DFT results

compound & case & functional & remark & 0 K thermochemical limit for the reaction [eV] \\
\hline
the gas-phase dissociative ionization e⁻ + GaCl(AsH3) → Ga(AsH3)⁺ + Cl + 2 e⁻ & - & B2GP-PLYP-D3(BJ)//ωB97X-D3(BJ) & not checked against measurements & 10.03 \\
gas-phase dissociative ionization e⁻ + BCl(NEt2) → BCl⁺ + NEt2 + 2 e⁻ & - & CCSD(T)//ωB97X-D3(BJ) & not checked against measurements & 13.54 \\
electron-attachment-induced fragmentation of vapor-phase SF$_{5}$ into SF$_{4}$⁻ and neutral F & - & PBE0-D3(BJ)//ωB97X-D3(BJ) & not checked against measurements & 0.11 \\
gas-phase dissociative electron attachment e⁻ + c-C3H6 → C3H5 (SMILES [CH]1CC1) + H⁻ & parent molecule: cyclopropane & r2SCAN-D4//ωB97X-D3(BJ) & not checked against measurements & 3.69 \\
gas-phase negative ion formation via e⁻ + NbCl$_{4}$ → NbCl$_{3}$ + Cl⁻ & - & ωB97M-V//ωB97X-D3(BJ) & not checked against measurements & 0.47 \\
gas-phase dissociative electron attachment e⁻ + B(allyl)Me2 → BMe2⁻ + allyl & - & r2SCAN-D4//ωB97X-D3(BJ) & not checked against measurements & 3.47 \\
gas-phase dissociative ionization e⁻ + Mo(CO)2(PMe3) → Mo(CO)(PMe3) + CO⁺ + 2 e⁻ & - & ωB97M-V//ωB97X-D3(BJ) & not checked against measurements & 16.59 \\
the gas-phase dissociative ionization e⁻ + HOCO → CO + OH⁺ + 2 e⁻ & parent molecule: hydroxyformyl radical & CCSD(T)//ωB97X-D3(BJ) & not checked against measurements & 13.88 \\